{"compound": "[Pt(C3H4N2)2(H2O)2]²⁺ in aqueous solution", "system": "square planar, singlet, ligand bound by 2 ring N, protonated at ring N ×2; ligand, in any protonation state: imidazole", "method": "ωB97M-V/SMD//B3LYP-D4 with no outer waters", "Wiberg bond order from Pt to the ligand's ring N": 0.52, "Wiberg bond order from Pt to water": 0.29}